tetragonal InBiH6 in P4/mmm was studied in PBEsol, where its lattice constant a equals 5.664 Å and its c lattice constant equals 3.982 Å.
tetragonal Cd2SeS in P-4m2 was studied in HSE06@PBE, where its calculated band gap equals 1.6 eV.
YAlN2 in R3m was studied in PBEsol (remark: doubtful: it includes the strain energy of another functional's geometry), where its enthalpy of formation equals -1.3 eV per atom.
Within revTPSS, orthorhombic NbTiZr2HfN5 in Imm2 (remark: doubtful: it includes the strain energy of another functional's geometry) is found to have a ΔE_mix vs. Imm2 HfTi3NbN5 and Imm2 HfZr3NbN5 of 14.58 meV/atom.
Within PBE, a (010)-oriented surface of monoclinic Sn3Te2 in P21/m (6.0 Å film) is found to have a calculated band gap of 0.2 eV.
A (11-20)-oriented surface of trigonal SnPdAuIn in P3m1 (8.4 Å film) was studied in r2SCAN, where its calculated band gap equals 0.0 eV.
orthorhombic Cd3SeTe2 in Imm2 was studied in PBEsol, where its lattice constant a equals 4.488 Å, its b-axis length equals 13.45 Å, its c lattice constant equals 6.320 Å, its D_calc equals 5.844 g/cm³, its average nearest-neighbour interatomic distance equals 2.690 Å and its minimum distance between any two atoms equals 2.633 Å.
Within MS2, the (001) surface of TeSe in P4/mmm (9.4 Å film) is found to have a WF of 4.4 eV.
W4BO in I-4m2 was studied in PBE, where its lattice constant a equals 4.355 Å, its c lattice constant equals 8.040 Å, its D_calc equals 16.60 g/cm³, its average nearest-neighbour interatomic distance equals 2.173 Å and its minimum distance between any two atoms equals 2.163 Å.
Within SevenNet-0+D3(BJ) (machine-learned potential), ScInAl2O6 in R3 is found to have a G_VRH of 90.97 GPa, an E_VRH of 233.5 GPa, a maximum phonon frequency at Γ (simulation cell) of 687.0 cm^-1, a ΔE_mix vs. R3c ScAlO3 and R3c InAlO3 of 6.989 meV/atom, a Poisson's ratio (Hill) of 0.283 and a speed of sound (longitudinal, polycrystalline) of 7.681 km/s.
The Cu_Li defect (site 4 of 6) in hexagonal MgLi11 in P-6m2 (1 in 44) was studied in PBEsol, where its density of states within about 0.4 eV of the Fermi energy equals 0.437 states/eV per atom.
beta-elemental tin in I41/amd was studied in PW91, where its density of states within about 0.2 eV of the Fermi energy equals 0.504 states/eV per atom and its average Fermi velocity equals 12.34 10⁵ m/s.